First-principles data

compound  symmetry  method  electron effective mass [mₑ]
Mg<sub>3</sub>HgO<sub>4</sub>  No. 12  DFT-PBEsol  0.25